First-principles data

[GGA-PBE] hexagonal RhMoP (space group P-62m): net magnetic moment μ = 0.00 μB/atom
[GGA-PBE] Tl2ZnI4 (space group P21): net magnetic moment μ = 0.00 μB/atom